Computed values

* LaNbCo4 (F-43m): r²SCAN density 9.305 g/cm³, mean distance to the nearest neighbour 2.583 Å, lattice constant a 6.937 Å, mean distance from the La site to its 16 nearest neighbours 2.909 Å